cadmium zinc selenide CdZnSe2 in P-4m2, no. 115, +1% (001) biaxial strain
functional: PBEsol
volume: 25.2 Å³ per atom

tantalum tin selenide TaSn3Se8 in P2/m, no. 10, -0.5% (010) biaxial strain
functional: r²SCAN+D3(BJ)
lattice constant a: 6.157 Å
lattice constant b: 3.733 Å
lattice constant c: 13.36 Å
density: 6.319 g/cm³
mean distance to the nearest neighbour: 2.648 Å
shortest distance from Sn to its first shell of neighbours: 2.686 Å

cadmium mercury zinc sulfide Cd2HgZnS4 in Cm, no. 8
functional: PBEsol
calculated smallest direct gap: 0.343 eV

zirconium tungsten nitride ZrW4N5 in I4/m, no. 87
functional: PBE
remark: doubtful
density of states within about 0.2 eV of the Fermi level: 0.360 states/eV per atom

Na2La2Si3O10 in I4/mmm, no. 139
functional: SevenNet-l3i5+D3(BJ) (machine-learned potential)
lowest optical phonon at the zone centre (negative if imaginary): 76.22 cm⁻¹

GaAl2P3 in P3m1, -1.5% biaxial strain in the (11-20) plane
functional: HSE06@PBE
calculated band gap: 2.05 eV

scandium indium nitride Sc3In2N5 in I4/mmm, no. 139, +3% (001) biaxial strain
functional: PBEsol
volume: 12.2 Å³ per atom

gallium aluminum phosphide GaAlP2 in R3m, no. 160
functional: PET-MAD-S 1.6 (machine-learned potential)
lowest optical phonon at the zone centre (negative if imaginary): 94.02 cm⁻¹